crystal; system; method; remark; Voronoi spin population of the atom [electrons]; s-orbital spin population in the atom's PAW sphere [electrons]; p contribution to the site's PAW-sphere spin magnetisation [electrons]; d-orbital spin population in the atom's PAW sphere [electrons]
3C-silicon carbide; V_Si–B_Si complex, 3C polytype, charge -1, spin 1, about Cs symmetry, nucleus: Si with 4 C at 1.84 to 1.90 Å, 3.73 Å from the atom with the most spin, mean of 2 alike; HSE06; "the ground state is unsure; may be spin-contaminated"; 0.010; -0.003; -0.008; 0.011